First-principles data

We ran optB86b-vdW on r2SCAN geometries on Sc in solid solution in Nb2N (P-31m, No. 162) (rich limits set by the pure elements or spontaneous vacancies, ignoring other compounds) (remark: the same calculation in r2SCAN missed its lab check) and found that its Nb-rich equilibrium activation enthalpy of diffusion via V_Nb, with its most stable site as the zero of energy is 6.24 eV and its Q (V_Nb mechanism, equilibrium, N-rich, from the most stable site) is 4.67 eV.